Calculated properties

Within HSE06 at r2SCAN's lattice, Cl on C's site next to a vacancy of C in 4H-SiC (space group P63mc) (4H polytype, charge +2, C1 symmetry) is found to have an average distance between the defect Cl atom and 3 neighboring Si atoms of 2.254 Å.